Computed values

β-Si3N4(0001) with NH2 at 6.0 × 10¹⁴ cm⁻² and NH at 6.0 × 10¹⁴ cm⁻², reaction N-Ta(NH2)2(NMe2)2* + NH3 → N-Ta(NH2)3(NMe2)* + HNMe2 (co-reactant's ligand exchange; following N-H* + Ta(NMe2)5 → N-Ta(NMe2)4* + HNMe2 and then N-Ta(NMe2)4* + NH3 → N-Ta(NH2)(NMe2)3* + HNMe2 and then N-Ta(NH2)(NMe2)3* + NH3 → N-Ta(NH2)2(NMe2)2* + HNMe2; the grafted Ta is bonded to one NH of the surface), periodic cell with a 1.50 nm² cross section by RPBE//r2SCAN+rVV10 (remark: not checked against measurements) -> reactant adsorption energy (negative if bound) -0.06 eV, reaction energy from separated reactants to separated products -0.31 eV, E(adsorbed products before desorption) − E(separated reactants) 0.94 eV